Calculated properties

We ran PBEsol on ordered In₀.₅Al₀.₅N [P3m1] (-0.8% (0001) biaxial strain) and found that its lowest zone-center optical phonon frequency (negative if imaginary) is 140.0 cm-1.